Calculated properties

| Formula | Symmetry | System | Theory | Lowest optical phonon frequency at Γ (imaginary shown as negative) [cm^-1] |
|---|---|---|---|---|
| rock-salt ScN | Fm-3m | +3.38% shear strain between [110] and [001] | r²SCAN | 298.2 |